First-principles data

formula, case, functional, remark, stretched Ir-C bond length in the TS geometry (bond breaking) [Å], "absolute value of the transition-state imaginary frequency, frozen slab [cm-1]", transition-state net Bader charge of the adsorbate [e], ZPE difference between transition state and initial state [eV]
reaction Ir(EtCp)(chd)* → Ir(chd)* + (EtCp)* on Ir(111) precovered with 1.2 (EtCp) per nm², "1.61 nm² cell, chd: 1,3-cyclohexadiene", rev-vdW-DF2, DFT didn't follow the whole path; the saddle is mainly another motion than the bond's breaking, 2.12, 36, -0.11, -0.11